Calculated properties

Ta2N [P-31m], aluminum interstitial migration by RPBE on r2SCAN geometries (remark: not checked against measurements) → migration barrier (within the (001) plane) 1.57 eV, migration barrier (in all three dimensions) 2.17 eV, solution energy at the highest saddle (against bulk Al) 7.63 eV, energy of the true interstitial above the lowest form, where it takes a host atom's site 0.16 eV, migration barrier as a true interstitial, never resting on a host atom's site 1.41 eV
a-InGaZnO4 (low density, 4.75 g/cc), O atom (bonded to 4 Zn; 3.66 Å from the defect) at an O vacancy holding one H (charge -1; as H on metal; the missing O was bonded to 1 In and 3 Zn; nearest metals Zn at 1.7 Å, In at 2.0 Å, Zn at 2.3 Å, Zn at 3.1 Å and Zn at 3.2 Å) by LAK on r2SCAN geometries (remark: such values missed their lab check; a learned potential made the glass; it may ionize in a larger cell; metals trap two of the electrons, and in HSE06 such forms are almost never as stable as charge +1) → quadrupole coupling C_Q of ¹⁷O -2.51 MHz
C [Fd-3m], Se on C's site, charge +2, no free-carrier scattering, 1e20 defects/cm³ by r2SCAN + T-matrix and Boltzmann transport (remark: this method missed its lab check on dopants that give free carriers) → lattice thermal conductivity at 300 K (free paths limited by boundaries to 20 nm) 63.5 W/(m K), lattice thermal conductivity at 300 K (free paths limited by boundaries to 100 nm) 172 W/(m K), lattice thermal conductivity at 300 K (free paths limited by boundaries to 1000 nm) 325 W/(m K)
W(110) (clean surface), tetrakis(ethylmethylamido)hafnium adsorbed on a full inhibitor layer of pyridine (bound by pyridine → C5H4N* + ½ H2; 4.7 per nm²), less one molecule per cell,, slab cell with a surface area of 1.48 nm² by r2SCAN+rVV10 → shortest distance from the molecule's H to an inhibitor's H 2.23 Å, height of the precursor's Hf above the undisturbed layer's top heavy atom 3.3 Å, net Bader charge of the adsorbed molecule -0.01 e
beta-Si3N4, vacancy–phosphorus complex (V_N–P_Si), charge -1, spin 1/2, on the N site with 3 Si at a mean 1.74 Å, about C1 symmetry, nucleus: Si with 4 N at 1.71 to 1.74 Å, 3.03 Å from the atom with the most spin by r2SCAN on HSE06 geometries (remark: this charge is never the stable one; the isotropic part lacks core polarization) → isotropic ²⁹Si hyperfine coupling a -30.8 MHz, axial ²⁹Si hyperfine coupling b (A∥ = a + 2b) -1.95 MHz
Al4Ca [I4/mmm] by DFT-PBEsol (remark: not checked against measurements) → Schottky defect formation energy per formula unit (defects far apart) 2.61 eV, antisite pair formation energy (defects far apart) 3.40 eV, Al Frenkel pair formation energy (defects far apart) 2.14 eV, Ca Frenkel pair formation energy (defects far apart) 4.26 eV
BN [F-43m], interstitial Mo by DFT-HSE06 (remark: a lower state may be missing; this method missed its lab check) → highest stable charge 3 e, lowest stable charge -2 e
baddeleyite-type HfO2, aluminum-on-hafnium substitution (Al_Hf), M_tot = 2 μ_B at q = +1, M_tot = 1 μ_B at q = 0 by DFT-r2SCAN (remark: the same atoms are lower as another defect; one charge would lose its carrier to a band; such energies were too low in their lab check) → vertical emission energy if radiative (electron capture at charge +1) 3.99 eV
bare Mo(110), MoO2Cl2 adsorbed on a full inhibitor layer of 1,2,4-triazole (bound by triazole → C2H3N3*; 2.6 per nm²), 1.54 nm² cell, gas at 10 Pa by transition-state theory on optB88-vdW//r2SCAN+rVV10 (remark: not checked against measurements; with estimated vibrations) → log10 of the equilibrium fractional coverage by the intact molecule, ignoring reactions (400 °C) 0.0
ion-pair process e⁻ + RuF2(CO)2 → [RuF2(CO)]⁻ + [CO]⁺ + e⁻ (gas phase) by r2SCAN-D4//ωB97X-D3(BJ) (remark: not checked against measurements; a ground state's spin is unsure) → thermochemical threshold energy at 0 K 12.74 eV
SiCl2 adsorbed on Si-terminated C54-TiSi2(111) precovered with 8.8 Si per nm², 1.36 nm² cell by optB88-vdW//rev-vdW-DF2 (remark: the same calculation in rev-vdW-DF2 missed its lab check on clean surfaces) → adsorption energy (negative if bound) -1.83 eV, change in adsorption energy from the clean surface (positive if weaker) 0.08 eV
bare cubic TaN(100), distorted, C atom (bonded to 3 H and C) of intact adsorbed acetic acid, coverage 0.65 per nm² by r2SCAN ΔSCF on r2SCAN+rVV10 geometries (remark: not checked against measurements; the thin slab distorts; the surface is metastable, as it has a lower form; the slab is probably too thin, so it may be 0.4 eV off; at best metastable, as a reacted form is lower) → core-level C 1s binding-energy shift (relative to C bonded to 3 H and C in gaseous AcOH, after adding the adsorbate-free surface's work function) -2.36 eV, initial-state part of the C 1s shift (relative to C bonded to 3 H and C in gaseous AcOH, after adding the adsorbate-free surface's work function) -0.13 eV, final-state (screening) part of the C 1s shift (relative to C bonded to 3 H and C in gaseous AcOH, after adding the adsorbate-free surface's work function) -2.23 eV
amorphous In-Ga-Zn-O (In:Ga:Zn = 3:2:1), Ga atom (bonded to 5 O; 3.97 Å from the defect) at an O vacancy holding two H (charge 0; as two H on metals; the missing O was bonded to 2 In and 1 Zn; nearest metals In at 2.0 Å, Zn at 2.3 Å, In at 2.4 Å, Ga at 2.8 Å and Ga at 3.4 Å) by DFT-r2SCAN (remark: not checked against measurements; a learned potential made the glass; with the core hole its sign may differ) → initial-state Ga 1s binding-energy shift (relative to its element's mean in the defect-free film) 0.39 eV, initial-state Ga 1s binding-energy shift (relative to the same atom without the defect) 0.09 eV
amorphous In-Ga-Zn oxide (In:Ga:Zn = 3:1:2), O atom (bonded to 4 In; 3.11 Å from the defect) at an O vacancy (charge +2; the missing O was bonded to 3 In and 1 Zn; nearest metals In at 2.4 Å, In at 2.5 Å, In at 2.6 Å, Zn at 2.8 Å and In at 3.5 Å) by DFT-r2SCAN (remark: such values missed their lab check; a learned potential made the glass) → quadrupole coupling C_Q of ¹⁷O 2.60 MHz, field-gradient asymmetry η 0.49
SiH3F(a) → SiH2F(a) + H(a) on the Si-terminated (10-12) face of NbSi2 by r2SCAN+rVV10//rev-vdW-DF2 (remark: the same calculation in rev-vdW-DF2 missed its lab check) → activation barrier from the adsorbed reactant 0.06 eV, energy of the transition state relative to the gas-phase reactant -1.03 eV
clean TiN(100), reaction ZnEt2 → C4H9Zn* + H* (by C-H scission, with the H going to the surface's N; ZnEt2 = diethylzinc), surface cell area 1.16 nm², p = 10 Pa by transition-state theory on r2SCAN+rVV10 (remark: this method missed its lab check on sticking probabilities; the product can fall back, so it assumes a further step that takes 1 s; the product is barely a minimum; with estimated vibrations) → log10 of the net rate per site in s⁻¹, ignoring competing reactions (150 °C) -15.8, log10 of the net rate per site in s⁻¹, ignoring competing reactions (250 °C) -14.4, log10 of the net rate per site in s⁻¹, ignoring competing reactions (350 °C) -14.2, log10 of the net rate per site in s⁻¹, ignoring competing reactions (450 °C) -14.0
HfRhGe [P-62m], at the r2SCAN equilibrium geometry by PBEsol + Boltzmann transport with a constant relaxation time (remark: the same calculation in r2SCAN missed its lab check on Hall coefficients for a constant mean free path) → ordinary weak-field Hall coefficient at 295 K (negative if electron-like) (field along a) 2.00 ×10⁻¹⁰ m³/C, ordinary weak-field Hall coefficient at 295 K (negative if electron-like) (field along c) 4.68 ×10⁻¹⁰ m³/C, ordinary weak-field Hall coefficient at 295 K (negative if electron-like) (averaged over directions) 2.89 ×10⁻¹⁰ m³/C
B-Ta2O5, calcium-on-tantalum substitution (Ca_Ta) by DD-RSH-CAM → transition level above valence band (-1/-2) 1.76 eV, transition level below conduction band (-1/-2) 3.89 eV, transition level above valence band (-2/-3) 2.44 eV, transition level below conduction band (-2/-3) 3.21 eV
HfZrO4 [Pc], lanthanum-on-zirconium substitution (La_Zr), polar orthorhombic phase, Hf and Zr in alternate (001) planes, charge +2, spin 3/2, about C1 symmetry, nucleus: Zr with 7 O at 2.01 to 2.26 Å, 2.2 Å from the atom with the most spin by PBEsol on HSE06 geometries (remark: a lower, rearranged state exists; the ground state is unsure; the defect's images may have set the spin's place) → quadrupole coupling eQVzz/h of ⁹¹Zr 30.0 MHz, net spin on the atom (in its Voronoi cell) -0.017 electrons
first transition state in the aqueous cleavage of the Si-O bond of SiH2(SiH3)-OH (a cluster model of silicon) by H3PO4, 3 further explicit waters, etchant at 1 mol/L, associative path; at this point: Si-O forms and H transfer by B3LYP-D4/C-PCM → Si-O distance (bond to the leaving group) 1.850 Å, magnitude of the imaginary frequency 510 cm-1, Si-O distance (forming bond) 2.003 Å, angle between the forming bond and the bond to the leaving group 175 degrees
the aqueous cleavage of the Si-N bond of SiF3-NH2 (a cluster model of silicon nitride) by F⁻, 3 further explicit waters, etchant at 1 mol/L, associative path by PBE0-D3(BJ)/SMD//B3LYP-D4 (remark: this method missed its lab check) → Gibbs energy of the reactant complex relative to the separated reactants (25 °C) 37.6 kJ/mol, Gibbs energy of the first intermediate relative to the separated reactants (adduct, 25 °C) -24.4 kJ/mol, Gibbs energy of the second transition state relative to the separated reactants (Si-O forms, 25 °C) 19.3 kJ/mol, Gibbs energy of the second intermediate relative to the separated reactants (adduct, 25 °C) 15.8 kJ/mol, Gibbs energy of the third intermediate relative to the separated reactants (adduct, 25 °C) -64.7 kJ/mol, Gibbs energy of the fourth transition state relative to the separated reactants (Si-N breaks, 25 °C) -25.8 kJ/mol
zinc-blende SiGe [F-43m], hydrogen–phosphorus complex (H_i–P_Si), an ordered alloy, charge +1, spin 1/2, about C3v symmetry, nucleus: H with 1 P at 1.50 Å and 1 Ge at 1.85 Å, part of the defect, 1.85 Å from the atom with the most spin by DFT-HSE06 (remark: this charge is never the stable one; rough, as it's sensitive to the k-mesh) → isotropic ¹H hyperfine coupling a -52.6 MHz, axial ¹H hyperfine coupling b (A∥ = a + 2b) 19.5 MHz
gaseous NH2Cl⁺, doublet, cation of: chloroamine by ωB97X-D3(BJ) → Hirshfeld charge on the N atom 0.08 e, Hirshfeld charge on each H atom 0.24 e, Hirshfeld charge on the Cl atom 0.44 e, Hirshfeld spin population on the N atom 0.55, Hirshfeld spin population on each H atom 0.02, Hirshfeld spin population on the Cl atom 0.41
gas-phase dissociation PhCF3⁺ → C7H5F2⁺ (SMILES F[C](F)c1ccccc1) + F, parent molecule: trifluoromethylbenzene by ωB97M-V//ωB97X-D3(BJ) (remark: not checked against measurements) → dissociation energy at 0 K 2.44 eV